Computed values

Formula	System	Method	Remark	Result
the gas-phase dissociation Zn(O2CH)2 → Zn(O2CH) + O2CH	-	B2GP-PLYP-D3(BJ)//ωB97X-D3(BJ)	not checked against measurements	D_0 4.62 eV
La-doped wurtzite AlN with La on 33.3% of cation sites	(0001) film at -2% biaxial strain, one quasi-random Al32La16N48 cell	PBEsol	not checked against measurements	lattice parameter a 3.309 angstrom; unit-cell edge c 5.484 angstrom
the gas-phase dissociative electron attachment e⁻ + Ag(C2H4) → Ag⁻ + C2H4	-	B2GP-PLYP-D3(BJ)//ωB97X-D3(BJ)	not checked against measurements	thermochemical reaction threshold ΔE(0 K) -1.03 eV
*Al(CH3CH(CH2)CH3)2F → *Al(CH3CH(CH2)CH3)F + *CH3CH(CH2)CH3 over γ-TiAl(110) (Al-terminated)	-	r²SCAN+rVV10//rev-vdW-DF2	this method puts whole depositions too far uphill; the slab's lower magnetic state isn't used	reaction energy with each species adsorbed separately 0.09 eV
O adatom on Ru(0001)	-	PBEsol	not checked against measurements	adsorption energy relative to the free atom (negative = bound) -6.497 eV
gaseous SiMe3(O2CH)	name: (formato)trimethylsilane	binary-encounter-Bethe (BEB) theory on Hartree-Fock orbitals with an ωB97M-V threshold	not checked against measurements	total electron impact ionisation cross-section at 100 eV 15.4 Å²; total electron impact ionisation cross-section at 200 eV 12.5 Å²; total electron impact ionisation cross-section at 500 eV 7.47 Å²; total electron impact ionisation cross-section at 1000 eV 4.56 Å²
gaseous AlMe2(iPr)⁺	doublet, cation of: isopropyldimethylaluminium	ωB97X-D3(BJ)	-	Hirshfeld atomic charge of Al 0.69 e; Hirshfeld charge per methyl ligand -0.06 e; sum of Hirshfeld atomic charges over the isopropyl group 0.44 e; spin population (Hirshfeld) of the aluminum atom 0.13; Hirshfeld spin on each CH₃ ligand 0.04; Hirshfeld spin population on the isopropyl ligand 0.79
H-covered Si(100)-(2×1) at 1 ML (one H per dimer atom)	reaction Si-H* + Hf(OMe)4 → Si-Hf(OMe)3* + MeOH (ligand exchange on a hydrogen-ended surface), 1.18 nm² cell	ωB97M-V//r²SCAN+rVV10	not checked against measurements	activation energy from the adsorbed state 1.36 eV; transition-state energy relative to the separated reactants 0.78 eV; reverse activation energy from the adsorbed products 0.88 eV; overall reaction barrier, maximum energy rise from any state to a subsequent state, including product desorption 1.36 eV